Calculations on a single Cu adatom at a close-packed step, with Co in every second site of its edge, of Cu(100) with transition-state theory on RPBE with PBEsol's prefactor (remark: the same calculation in r2SCAN+rVV10 missed its lab check on barriers; the added element's arrangement is assumed) yield an interlayer mass-transport rate per path, hopping mechanism, downward, at 25 °C of 34 s⁻¹, an interlayer mass-transport rate per path, hopping mechanism, downward, at 100 °C of 5700 s⁻¹, an interlayer mass-transport rate per path, hopping mechanism, downward, at 250 °C of 1.9e+06 s⁻¹ and an interlayer mass-transport rate per path, hopping mechanism, downward, at 400 °C of 4.9e+07 s⁻¹.